## Zr$_2$CrAg [P4/mmm], -1% biaxial strain in the (001) plane
rSCAN results
electronic DOS in a window of about ±0.2 eV centered on the Fermi energy: 0.952 states/eV per atom
average electron speed at the Fermi level: 3.190 10⁵ m/s

## AuPbAs [P2$_1$3]
PET-OMAD-S (machine-learned potential) results
minimum optical phonon frequency ω$_{min}$ at the Γ point (imaginary modes negative): 35.52 1/cm

## ScAl$_2$CNO [R$\bar{3}$m]
LDA results
remark: doubtful: the gap is so narrow that the bands may be crossed or inverted
calculated electronic band gap: 0.11 eV

## Y$_2$Mn$_3$FeSi$_4$ [P$\bar{4}$m2], +1.5% shear strain between [001] and [110]
EV93 results
total magnetic moment per atom: 0.64 μB/atom

## C$_{10}$Br$_{22}$ [P$\bar{1}$], -0.8% biaxial strain in the (100) plane
rVV10 results
cell volume per atom: 24.3 A^3/atom

## RhCo$_3$Ni$_2$Ga$_6$ [I4/mmm]
HSE06 results
total magnetic moment per atom: 0.37 μB/atom

## FeCo$_2$Ir$_2$ZnGa$_2$ [P4mm]
optB88-vdW results
electronic DOS in a window of about ±0.2 eV centered on the Fermi energy: 0.317 states/eV per atom
spin polarization near the Fermi level: -4.22 %
maximum local spin moment: 2.883 μ_B

## AuAgO$_2$ [R$\bar{3}$m], on the lattice of ScAgO2
rSCAN results
electronic DOS in a window of about ±0.2 eV centered on the Fermi energy: 0.746 states/eV per atom
average electron speed at the Fermi level: 2.299 10⁵ m/s